An O atom (neighbours Zn at 2.01 Å (which has 4 O), In at 2.11 Å (5 O), In at 2.17 Å (7 O), In at 2.30 Å (6 O); 2.51 Å from the defect) at an O vacancy (charge +2; the missing O was bonded to 2 In and 1 Zn; nearest metals Zn at 2.0 Å, In at 2.4 Å, In at 2.5 Å, In at 3.4 Å and In at 3.5 Å) in amorphous multicomponent oxide with In, Ga and Zn cations in a mole ratio of 5:1:3 (broadening = 1 eV, energy calibrated to expt. ZnO peak) was studied in r2SCAN with a full core hole (remark: not checked against measurements; a learned potential made the glass), where its peak cross-section of the O K-edge absorption (1st of 3 peaks) equals 1.24 Mb, its peak cross-section of the O K-edge absorption (2nd of 3 peaks) equals 0.70 Mb and its peak cross-section of the O K-edge absorption (3rd of 3 peaks) equals 0.35 Mb. An O atom (neighbours Zn at 1.95 Å (which has 4 O), In at 2.09 Å (5 O), In at 2.15 Å (6 O), Zn at 2.31 Å (5 O)) in amorphous multicomponent oxide with In, Ga and Zn cations in a mole ratio of 1:1:4 (pristine, quenched model 1, 1 eV broadening, energies calibrated against the measured ZnO peak) was studied in r2SCAN with half a core hole (remark: not checked against measurements; a learned potential made the glass), where its peak cross-section of the O K-edge absorption (1st of 4 peaks) equals 1.03 Mb, its peak cross-section of the O K-edge absorption (2nd of 4 peaks) equals 1.17 Mb, its peak cross-section of the O K-edge absorption (3rd of 4 peaks) equals 0.44 Mb and its peak cross-section of the O K-edge absorption (4th of 4 peaks) equals 0.44 Mb. Within r2SCAN with a full core hole, an O atom (neighbours Ga at 1.92 Å (which has 5 O), Zn at 1.96 Å (4 O), Zn at 1.97 Å (5 O), Zn at 2.09 Å (5 O)) in amorphous multicomponent oxide with In, Ga and Zn cations in a mole ratio of 1:3:6 (pristine, quenched model 2, 1 eV broadening, energies calibrated against the measured ZnO peak) (remark: not checked against measurements; a learned potential made the glass) is found to have a peak cross-section of the O K-edge absorption (1st of 4 peaks) of 0.85 Mb, a peak cross-section of the O K-edge absorption (2nd of 4 peaks) of 1.06 Mb, a peak cross-section of the O K-edge absorption (3rd of 4 peaks) of 0.54 Mb and a peak cross-section of the O K-edge absorption (4th of 4 peaks) of 0.38 Mb. Within r2SCAN with half a core hole, an O atom (neighbours Zn at 2.06 Å (which has 4 O), In at 2.11 Å (5 O), In at 2.15 Å (5 O), In at 2.24 Å (6 O); 2.32 Å from the defect) at an O vacancy (charge +2; the missing O was bonded to 2 In, 1 Ga and 1 Zn; nearest metals In at 2.3 Å, In at 2.3 Å, Zn at 2.5 Å, Ga at 2.9 Å and Ga at 3.2 Å) in InGaZnO<sub>4</sub> (amorphous) (broadening = 1 eV, energy calibrated to expt. ZnO peak) (remark: not checked against measurements; a learned potential made the glass) is found to have a peak cross-section of the O K-edge absorption (1st of 3 peaks) of 1.24 Mb, a peak cross-section of the O K-edge absorption (2nd of 3 peaks) of 0.83 Mb and a peak cross-section of the O K-edge absorption (3rd of 3 peaks) of 0.84 Mb. An O atom (neighbours Ga at 2.02 Å (which has 5 O), In at 2.07 Å (5 O), In at 2.10 Å (5 O)) in amorphous In-Ga oxide (In:Ga = 1:1) (defect-free, quenched sample 1, 1 eV broadening, energy scale calibrated to ZnO's measured peak) was studied in r2SCAN with half a core hole (remark: not checked against measurements; a learned potential made the glass), where its peak cross-section of the O K-edge absorption (1st of 5 peaks) equals 1.03 Mb, its peak cross-section of the O K-edge absorption (2nd of 5 peaks) equals 0.65 Mb, its peak cross-section of the O K-edge absorption (3rd of 5 peaks) equals 0.80 Mb, its peak cross-section of the O K-edge absorption (4th of 5 peaks) equals 0.80 Mb and its peak cross-section of the O K-edge absorption (5th of 5 peaks) equals 0.82 Mb. Within LAK with a full core hole on r2SCAN geometries, an O atom (neighbours Ga at 1.88 Å (which has 5 O), Ga at 1.89 Å (5 O), Ga at 1.91 Å (5 O)) in Ga<sub>2</sub>O<sub>3</sub> (amorphous) (pristine, quenched model 4, 1 eV broadening, energies calibrated against the measured ZnO peak) (remark: not checked against measurements; a learned potential made the glass) is found to have a peak cross-section of the O K-edge absorption (1st of 3 peaks) of 1.18 Mb, a peak cross-section of the O K-edge absorption (2nd of 3 peaks) of 1.06 Mb and a peak cross-section of the O K-edge absorption (3rd of 3 peaks) of 0.38 Mb. Within r2SCAN with a full core hole, an O atom (neighbours Zn at 1.96 Å (which has 4 O), Ga at 1.99 Å (3 O), Zn at 2.00 Å (4 O), Zn at 2.09 Å (4 O); 3.05 Å from the defect) at an O vacancy (charge 0; the missing O was bonded to 1 In, 1 Ga and 1 Zn; nearest metals Ga at 1.5 Å, Zn at 1.7 Å, In at 2.4 Å, Zn at 3.2 Å and In at 3.7 Å) in amorphous multicomponent oxide with In, Ga and Zn cations in a mole ratio of 5:1:6 (broadening = 1 eV, energy calibrated to expt. ZnO peak) (remark: not checked against measurements; a learned potential made the glass) is found to have a peak cross-section of the O K-edge absorption (the only peak) of 1.26 Mb. An O atom (neighbours Ga at 2.01 Å (which has 5 O), In at 2.18 Å (6 O), In at 2.18 Å (5 O), In at 2.19 Å (6 O); 3.07 Å from the defect) at an O vacancy (charge +2; the missing O was bonded to 3 In and 1 Ga; nearest metals Ga at 1.9 Å, In at 2.3 Å, In at 2.5 Å, In at 2.5 Å and In at 3.4 Å) in a-InGaO (In:Ga = 3:1) (broadening = 1 eV, energy calibrated to expt. ZnO peak) was studied in LAK with a full core hole on r2SCAN geometries (remark: not checked against measurements; a learned potential made the glass; includes a lasting rearrangement of the glass), where its peak cross-section of the O K-edge absorption (1st of 2 peaks) equals 1.21 Mb and its peak cross-section of the O K-edge absorption (2nd of 2 peaks) equals 0.81 Mb. An O atom (of a hydroxyl; neighbours Ga at 1.83 Å (which has 4 O), In at 2.16 Å (6 O); H at 1.004 Å; 1.0 Å from the defect) at interstitial H (charge +1; as a hydroxyl; nearest metals Ga at 2.3 Å, Ga at 2.5 Å, Ga at 2.6 Å, In at 2.7 Å and In at 3.5 Å) in amorphous multicomponent oxide with In, Ga and Zn cations in a mole ratio of 2:2:1 (broadening = 1 eV, energy calibrated to expt. ZnO peak) was studied in LAK with a full core hole on r2SCAN geometries (remark: not checked against measurements; a learned potential made the glass; includes a lasting rearrangement of the glass), where its peak cross-section of the O K-edge absorption (1st of 3 peaks) equals 0.75 Mb, its peak cross-section of the O K-edge absorption (2nd of 3 peaks) equals 1.31 Mb and its peak cross-section of the O K-edge absorption (3rd of 3 peaks) equals 0.40 Mb. Within r2SCAN with a full core hole, an O atom (neighbours In at 2.11 Å (which has 6 O), In at 2.11 Å (6 O), In at 2.16 Å (6 O), In at 2.35 Å (6 O)) in In<sub>2</sub>O<sub>3</sub> (amorphous) (pristine, quenched model 4, 1 eV broadening, energies calibrated against the measured ZnO peak) (remark: not checked against measurements; a learned potential made the glass) is found to have a peak cross-section of the O K-edge absorption (1st of 2 peaks) of 1.08 Mb and a peak cross-section of the O K-edge absorption (2nd of 2 peaks) of 0.93 Mb. Within r2SCAN with a full core hole, an O atom (of a hydroxyl; neighbours In at 2.09 Å (which has 5 O), Zn at 2.21 Å (5 O), In at 2.24 Å (6 O); H at 1.005 Å; 1.0 Å from the defect) at interstitial H (charge +1; as a hydroxyl; nearest metals In at 2.5 Å, In at 2.7 Å, In at 2.7 Å, Zn at 2.8 Å and Zn at 2.9 Å) in a-InZnO (In:Zn = 1:1) (broadening = 1 eV, energy calibrated to expt. ZnO peak) (remark: not checked against measurements; a learned potential made the glass; includes a lasting rearrangement of the glass) is found to have a peak cross-section of the O K-edge absorption (the only peak) of 1.43 Mb. An O atom (neighbours Ga at 1.81 Å (which has 4 O), In at 2.01 Å (4 O), Zn at 2.02 Å (4 O); 1.88 Å from the defect) at an O vacancy (charge +2; the missing O was bonded to 2 In, 1 Ga and 1 Zn; nearest metals Ga at 2.1 Å, Zn at 2.4 Å, In at 2.4 Å, In at 2.6 Å and Ga at 3.2 Å) in amorphous multicomponent oxide with In, Ga and Zn cations in a mole ratio of 2:1:2 (broadening = 1 eV, energy calibrated to expt. ZnO peak) was studied in r2SCAN with a full core hole (remark: not checked against measurements; a learned potential made the glass), where its peak cross-section of the O K-edge absorption (1st of 4 peaks) equals 1.02 Mb, its peak cross-section of the O K-edge absorption (2nd of 4 peaks) equals 0.71 Mb, its peak cross-section of the O K-edge absorption (3rd of 4 peaks) equals 0.61 Mb and its peak cross-section of the O K-edge absorption (4th of 4 peaks) equals 0.53 Mb. An O atom (neighbours Ga at 1.90 Å (which has 5 O), In at 2.09 Å (5 O), In at 2.22 Å (6 O)) in amorphous multicomponent oxide with In, Ga and Zn cations in a mole ratio of 1:3:2 (pristine, quenched model 2, 1 eV broadening, energies calibrated against the measured ZnO peak) was studied in r2SCAN with a full core hole (remark: not checked against measurements; a learned potential made the glass), where its peak cross-section of the O K-edge absorption (1st of 4 peaks) equals 1.07 Mb, its peak cross-section of the O K-edge absorption (2nd of 4 peaks) equals 0.55 Mb, its peak cross-section of the O K-edge absorption (3rd of 4 peaks) equals 0.52 Mb and its peak cross-section of the O K-edge absorption (4th of 4 peaks) equals 0.48 Mb. Within r2SCAN with a full core hole, an O atom (neighbours In at 2.11 Å (which has 5 O), In at 2.19 Å (6 O), In at 2.24 Å (5 O), In at 2.33 Å (6 O)) in amorphous multicomponent oxide with In, Ga and Zn cations in a mole ratio of 10:1:1 (pristine, quenched model 1, 1 eV broadening, energies calibrated against the measured ZnO peak) (remark: not checked against measurements; a learned potential made the glass) is found to have a peak cross-section of the O K-edge absorption (1st of 2 peaks) of 0.99 Mb and a peak cross-section of the O K-edge absorption (2nd of 2 peaks) of 0.83 Mb. Within LAK with a full core hole on r2SCAN geometries, an O atom (neighbours Ga at 1.86 Å (which has 4 O), In at 2.12 Å (5 O), In at 2.37 Å (6 O); 2.2 Å from the defect) at an O vacancy (charge +2; the missing O was bonded to 2 In and 1 Ga; nearest metals Ga at 1.9 Å, In at 2.2 Å, In at 2.2 Å, In at 3.4 Å and In at 3.8 Å) in amorphous In-Ga-Zn oxide (In:Ga:Zn = 3:1:1) (1 eV broadening, energy scale calibrated to ZnO's measured peak) (remark: not checked against measurements; a learned potential made the glass; includes a lasting rearrangement of the glass) is found to have a peak cross-section of the O K-edge absorption (1st of 4 peaks) of 1.26 Mb, a peak cross-section of the O K-edge absorption (2nd of 4 peaks) of 0.50 Mb, a peak cross-section of the O K-edge absorption (3rd of 4 peaks) of 0.49 Mb and a peak cross-section of the O K-edge absorption (4th of 4 peaks) of 0.44 Mb. Within r2SCAN with a full core hole, an O atom (neighbours Ga at 1.85 Å (which has 4 O), Ga at 1.87 Å (4 O), In at 2.14 Å (5 O)) in amorphous multicomponent oxide with In, Ga and Zn cations in a mole ratio of 1:2:1 (pristine, quenched model 1, 1 eV broadening, energies calibrated against the measured ZnO peak) (remark: not checked against measurements; a learned potential made the glass) is found to have a peak cross-section of the O K-edge absorption (the only peak) of 1.45 Mb. An O atom (neighbours Zn at 1.98 Å (which has 4 O), In at 2.06 Å (5 O), In at 2.09 Å (6 O)) in amorphous In-Ga-Zn oxide (In:Ga:Zn = 2:1:1) (defect-free, quenched sample 2, 1 eV broadening, energy scale calibrated to ZnO's measured peak) was studied in r2SCAN with a full core hole (remark: not checked against measurements; a learned potential made the glass), where its peak cross-section of the O K-edge absorption (1st of 3 peaks) equals 0.87 Mb, its peak cross-section of the O K-edge absorption (2nd of 3 peaks) equals 0.78 Mb and its peak cross-section of the O K-edge absorption (3rd of 3 peaks) equals 0.37 Mb.